| crystal | symmetry | system | theory | remark | total energy minus that of the Cm configuration in which 67% of pairs are unlike [meV per atom] |
|---|---|---|---|---|---|
| Cd3AlGa2Bi3Te3 | Cc | - | r2SCAN+D4 | - | -0.297 |
| MgHgZn2TeSe3 | Cm, No. 8 | Cm ordering, 50% unlike pairs | PET-OMAD-S+D3(BJ) (machine-learned potential) | - | -6.480 |
| Cu2CdSnS3Se | P1, No. 1 | - | r2SCAN-L | doubtful: it includes the strain energy of another functional's geometry | 3.334 |
| Cu2ZnSiSSe3 | Cc | - | HSE06 | - | 1.601 |